Task: estimate the LAK ΔSCF on r2SCAN geometries result for an N atom (bonded to 6 Ti at 2.05 to 2.20 Å; bonded to the added Ti; in the electrode's outer plane) at Ti on Hf's site (2.1 Å into the amorphous HfO2 from the electrode's outer plane) in a stack of metal-insulator-metal stack (amorphous HfO2, TiN(001) electrodes) (remark: atoms' shifts narrowly missed their lab check; one small model of the interface; the stack has a lower, rebuilt form).
Answer: core-level N 1s binding energy (from the Fermi level, calibrated to one measured line) 397.30 eV and core-level N 1s binding-energy shift (relative to the mean line inside the electrode without the defect) 0.24 eV

Q: What does r2SCAN ΔSCF give for a Zn atom (neighbours O at 1.91, 1.95, 1.96 and 2.07 Å; nearest metal Zn at 2.78 Å) in amorphous In-Zn oxide (In:Zn = 1:2) (defect-free, quenched sample 4) (remark: not checked against measurements; a learned potential made the glass)?
A: The core-level Zn 2p binding-energy shift (relative to its element's mean in the defect-free film) is -0.06 eV.

Q: What does ωB97X-D3(BJ) give for gaseous triplet PtH4F2 (remark: a species has a lower, rearranged form; a species is a high-lying triplet, not what would really form)?
A: The dipole moment is 3.36 D.

Task: estimate the r2SCAN+rVV10 result for the reaction Ge-O + CH3OH → Ge-OCH3 + H-O of one molecule with one Ge-O bond in non-crystalline GeO2 (for one representative 1.74 Å Ge–O bond, attacked Ge coordinated by 4 O, leaving O by 2 Ge, Ge–O–Ge angle 126°) (remark: this method missed its lab check on reaction energies; a learned potential made the glass).
Answer: reaction energy (from the free gas and the empty glass, negative if favourable) 0.32 eV

Q: What does B3LYP-D4/C-PCM give for the second intermediate in the aqueous cleavage of the Si-N bond of Si(NH2)2(OH)-NHSiH3 (a cluster model of silicon nitride) by water (6 further explicit waters, in pure water, associative path; at this point: adduct)?
A: The Si-N distance (bond to the leaving group) is 1.732 Å.

Q: What does ωB97M-V/SMD//B3LYP-D4 give for the second intermediate in the aqueous cleavage of the Ge-O bond of Ge(OH)3-OH by water (3 further explicit waters, in pure water, associative path; at this point: adduct)?
A: The Ge-O Wiberg bond order (bond to the leaving group) is 0.66, the intrinsic atomic orbital charge on the central Ge is 1.72 e and the intrinsic atomic orbital charge on the leaving O is -0.86 e.

Q: What does ωB97M-V/SMD//B3LYP-D4 give for the aqueous cleavage of the Si-N bond of Si(NH2)3-NH2 (a cluster model of silicon nitride) by HF2⁻ (2 further explicit waters, etchant at 1 mol/L, associative path) (remark: this method missed its lab check; the change with temperature is unreliable; ωB97M-V's Si-N barriers are far below those from measured etch rates)?
A: The Gibbs energy barrier at 80 °C (largest rise from the reactants or any minimum reached first) is 51.5 kJ/mol and the log10 of the Eyring rate per bond in s⁻¹ (80 °C, 1 mol/L of etchant) is 5.2.

Q: What does ωB97X-D3(BJ) give for the reactant complex of the gas-phase abstraction Al(C2H5)3 + H → Al(C2H4)(C2H5)2 + H2 (doublet)?
A: The C-H distance (bond that the reaction breaks) is 1.10 Å, the C-H Mayer bond order (bond that the reaction breaks) is 0.96, the H-H distance (bond that the reaction forms) is 2.83 Å and the H-H Mayer bond order (bond that the reaction forms) is 0.00.

Task: estimate the transition-state theory with Eckart tunneling on PBE0-D3(BJ)//ωB97X-D3(BJ) result for the gas-phase ligand exchange BBr3 + Al(N(CH3)2)3 → BBr2N(CH3)2 + Al(N(CH3)2)2Br (remark: not checked against measurements; in ωB97M-V at 300 °C it's limited by collisions, so only an upper bound; overstated, as the saddle lies below the reactants; the pair may be trapped as a complex).
Answer: log10 of the rate constant in cm³ molecule⁻¹ s⁻¹ (100 °C, high-pressure limit) -9.7, log10 of the rate constant in cm³ molecule⁻¹ s⁻¹ (200 °C, high-pressure limit) -9.6, log10 of the rate constant in cm³ molecule⁻¹ s⁻¹ (300 °C, high-pressure limit) -9.6 and log10 of the rate constant in cm³ molecule⁻¹ s⁻¹ (400 °C, high-pressure limit) -9.5

Q: What does HISS give for a complex of a Mn dopant on a Ga site and a Sn dopant on a Ga site in wurtzite GaN (net magnetization 4 μB (q = +1), 5 μB (q = 0)) (remark: such barriers missed their lab check, and real ones can be far lower)?
A: The classical capture barrier from the configuration-coordinate curves (electron capture at charge +1) is 1.11 eV, the Marcus capture barrier (electron capture at charge +1) is 1.32 eV, the classical capture barrier from the configuration-coordinate curves (hole capture at charge 0) is 0.17 eV and the Marcus capture barrier (hole capture at charge 0) is 0.09 eV.

Q: What does HSE06-D3//r2SCAN+rVV10 give for Zr(NEtMe)4 adsorbed on Ge(100)-(2×1), with one OH and one H on each dimer, and every OH on the same side of the row (coverage 0.39 per nm², reacted: ZrC12H33N4 (with H from the surface, on O)) (remark: not checked against measurements; other products may be lower)?
A: The reactive adsorption energy from the gas (negative if exothermic) is -2.69 eV.

Task: estimate the LDA result for polar orthorhombic (Pca21) ZrO2 ((011) film at 0% biaxial strain, uniform polarization reversal through the tetragonal structure) (remark: not checked against measurements).
Answer: switching barrier 41.8 meV per formula unit and spontaneous polarization (half the charge switched along c) 56.4 μC/cm²

Q: What does r2SCAN+rVV10//rev-vdW-DF2 give for the reaction Ru(C2H5)Cp(CO)2* + H* → Ru(C2H5)(CO)2* + CpH* on Ru(10-11) (remark: the same calculation in rev-vdW-DF2 missed its lab check; the saddle is only one stage's, and another may be higher; DFT didn't follow the whole path)?
A: The activation barrier from the separately adsorbed reactants is 0.99 eV.

Q: What does r2SCAN+rVV10 in VASP give for a 4-atom Bi cluster on monolayer WS2 (unreacted with the surface) (remark: this method missed its lab check)?
A: The energy of the heaped or upright form less the flat-lying form is -1.56 eV.

Q: What does PBEsol give for AlCo (Pm-3m) (uniaxial strain εzz, z ⊥ (100), εxx = εyy = εxy = 0) (remark: not checked against measurements; in r2SCAN an instability sets in before the peak)?
A: The ideal strength in uniaxial strain (first peak of the true stress) is 40.1 GPa and the engineering tensile strain at the peak stress is 57 %.

Task: estimate the PBEsol result for calcium- and titanium-codoped wurtzite GaN, with 16.7% and 16.7% of cation sites occupied, respectively (biaxially strained (+2%) (0001) film, single Ga32Ca8Ti8N48 SQS, coherent polarization reversal through the layered hexagonal phase) (remark: not checked against measurements).
Answer: switching barrier 261.9 meV per formula unit, energy of the reversed state relative to the start, with the dopants left in place 1.7 meV per formula unit and spontaneous polarization (half the charge switched along c) 111.8 μC/cm²